Computed values

hcp aluminum (space group P63/mmc, No. 194) by DFT (PBEsol) => N(E) within ~0.2 eV of EF 0.424 states/eV per atom, Fermi-surface average of vF 14.65 10⁵ m/s, shear modulus (VRH average) 22.72 GPa, Young's modulus (Voigt–Reuss–Hill average) 62.23 GPa, elastic stiffness coefficient c11 121.8 GPa, elastic stiffness coefficient c12 61.18 GPa [experiment: Al (Fm-3m): Young's modulus = 70.6 GPa (99.5% purity); Al (fcc, Fm-3m): shear modulus = 25 GPa (298 K)]